Calculated properties

Within r²SCAN-D4//ωB97X-D3(BJ), dissociative electron capture by gaseous Si<sub>2</sub>H<sub>5</sub>Cl to give Si<sub>2</sub>H<sub>5</sub>⁻ and atomic chlorine (parent molecule: chlorodisilane) (remark: not checked against measurements) is found to have a thermochemical threshold energy at 0 K of 2.69 eV.